Sn$_{7}$Ti$_{10}$ (P-31m) by HSE06 hybrid DFT => density of states within about 0.4 eV of the Fermi energy 0.602 states/eV per atom
Au$_{2}$Sr$_{2}$Sb (P4/mbm) by optB88-vdW (remark: doubtful: it includes the strain energy of another functional's geometry) => E$_{f}$ -0.85 eV per atom